Calculated properties

Formula; Symmetry; Case; Functional; Remark; Result
Co4GeSi; Pmc21; no spin; rVV10; doubtful: it includes the strain energy of another functional's geometry; energy relative to the ferromagnetic start 7.40 meV per Co atom
Sc₂Ge₂Te₅; #164; +3% biaxial strain in the (0001) plane; rev-vdW-DF2; -; "energy relative to the unstrained cell 12.67 meV/atom; mean in-plane stress, positive in tension 2.295 GPa"